Q: What does HSE give for the (100) Ge₂NSc₂Ti₂ surface (I4/mmm, No. 139) (t_film = 4.0 Å)?
A: The mean density of states in a window of roughly ±0.2 eV centred on EF is 0.593 states/eV per atom.

Task: estimate the MGGAC result for As₂BaMnO₈ (C2/m, No. 12) (remark: not the ground state).
Answer: calculated energy gap 2.19 eV

Q: What does r²SCAN give for the (110) GaIr₂W surface (P4/mmm, No. 123) (t_film = 10.0 Å)?
A: The WF is 4.78 eV.

Task: estimate the GGA-PBEsol result for a neutral Ni-site vacancy in GaNi₄Zr (F4̄3m, No. 216) (24-atom supercell, elemental reference states).
Answer: ΔEf 1.49 eV

Q: What does r²SCAN give for a neutral Zn-on-W antisite in HfWZn4 (F-43m) (24-atom cell)?
A: The average outward breathing displacement of the defect's nearest neighbours is 0.040 Å and the max. displacement of host atoms is 0.047 Å.

Task: estimate the DFT-LDA result for the (100) Ag₂AlBO₄ surface (I4̄, No. 82) (t_film = 12.0 Å) (remark: doubtful: it includes the strain energy of another functional's geometry).
Answer: γ_surf 1.62 J m-2

Q: What does GGA-PBEsol give for a (100) thin film of HfPt₂ScSr (~9 Å thick, outermost Pt replaced by Ir)?
A: The mean density of states in a window of roughly ±0.2 eV centred on EF is 0.813 states/eV per atom.

Q: What does DFT-LDA give for a neutral As-site vacancy in As₂CdPb (I4̄2d, No. 122) (32-atom supercell, elemental reference states) (remark: doubtful: it includes the strain energy of another functional's geometry)?
A: The ΔEf is 0.96 eV.